{"compound": "intermetallic YPd5Sn2", "space_group": "Immm", "method": "r²SCAN", "reflectivity for light of wavelength 450 nm [%]": 47, "reflectivity for light of wavelength 550 nm [%]": 52, "reflectivity for light of wavelength 633 nm [%]": 54, "reflectivity for light of wavelength 650 nm [%]": 53}